Calculated properties

Formula  Symmetry  System  Method  Remark  Result
amorphous In-Ga oxide (In:Ga = 1:2)  -  O atom (bonded to 1 In and 2 Ga; 3.68 Å from the defect) at interstitial H (charge -1; as H on metal; nearest metals Ga at 1.8 Å, In at 2.0 Å, In at 2.7 Å, Ga at 3.2 Å and In at 3.4 Å)  HSE06 on r2SCAN geometries  such values missed their lab check; a learned potential made the glass; usually not the lowest form at this charge  oxygen-17 quadrupolar coupling C_Q 5.83 MHz
4H-silicon carbide  -  substitutional oxygen on the carbon site paired with substitutional magnesium on the silicon site, 4H polytype, charge -1, spin 1/2, on the hexagonal site of C and the quasi-cubic site of Si, about Cs symmetry, nucleus: Si with 4 C at 1.88 to 1.90 Å, 2.72 Å from the atom with the most spin, mean of 2 alike  HSE06 hybrid DFT  the isotropic part lacks core polarization  ²⁹Si principal hyperfine coupling constant (smallest in magnitude) -30.6 MHz; intermediate-magnitude principal value of the ²⁹Si hyperfine tensor -31.1 MHz; silicon-29 hyperfine interaction along the principal axis of strongest coupling -34.8 MHz
polar orthorhombic (Pca21) Hf0.75Zr0.25O2 with Ga on 6.25% of the cation sites and compensating vacancies on 1.56% of the O sites  -  stress-free, one quasi-random Hf23Zr7Ga2O63 cell, uniform polarization reversal with the polar and spacer layers swapping roles  r2SCAN+rVV10  not checked against measurements; the band's highest image may be no saddle; another path to the same state is lower  ferroelectric switching barrier 80.7 meV per formula unit
monoclinic hafnium oxide  -  copper interstitial paired with substitutional zirconium on the hafnium site, charge +2, spin 1/2, about C1 symmetry, nucleus: O with 1 Cu at 1.91 Å, 2 Hf at 2.15 to 2.18 Å and 1 Zr at 2.23 Å, 1.91 Å from the atom with the most spin  r2SCAN on HSE06 geometries  -  atomic spin population (Voronoi partitioning) 0.104 electrons
single Ta atom on free-standing ML 1T-SnS₂ with a top-bottom S vacancy pair at the shortest possible separation  -  -  RPBE on r2SCAN+rVV10 geometries  not checked against measurements; a trap on the path costs more to leave  trans-sheet penetration energy barrier measured from the as-landed position 0.59 eV
ruthenium  P6₃/mmc, No. 194  defect pair of aluminum and off-center chlorine, each replacing one ruthenium atom,, 96-site cell, d_pair = 3.68 Å, site-to-site distance 4.27 Å, 3 host neighbors in common, CN(Cl–Ru) = 3  r2SCAN meta-GGA  -  relaxation volume change ΔV_rel on pairing 0.2 Å^3; largest shift in position of any host atom 0.08 angstrom; Bader charge on Al 1.99 e; shortest Al-Ru interatomic distance 2.67 angstrom; off-center displacement of Al 0.01 angstrom; Bader charge on Cl -0.46 e
hydroxylated monoclinic ZrO2(001), with 7.5 bridging OH per nm²  -  N atom (in C6H18HfN3; bonded to 2 C and Hf, and to Zr of the surface) of the adsorbed product of the step O-H* + Hf(NMe2)4 → O-Hf(NMe2)3* + HNMe2, coverage 0.93 per nm²  r2SCAN+rVV10  the product may have lower forms  r(N-C) 1.47 angstrom; r(N-Hf) 2.18 angstrom; nitrogen–zirconium bond distance to the surface 2.52 angstrom; height above the topmost non-hydrogen atom of the adsorbate-free surface 1.3 angstrom
amorphous InZnO_x (In/Zn = 1/3)  -  Zn atom (bonded to 4 O; 3.83 Å from the defect) at an O vacancy (charge +2; the missing O was bonded to 2 In and 2 Zn; nearest metals In at 2.4 Å, In at 2.5 Å, Zn at 2.5 Å, Zn at 2.9 Å and Zn at 2.9 Å)  HSE06 on r2SCAN geometries  such values missed their lab check; a learned potential made the glass  C_Q (e²qQ/h) of ⁶⁷Zn 18.9 MHz